[PBE+U] Gd3Au6Al2 [Im-3m, cubic]: formation energy = -0.62 eV per atom
[RPBE] Al4HfC4 [P-3m1, trigonal] (remark: doubtful: it includes the strain energy of another functional's geometry): formation energy = -0.35 eV per atom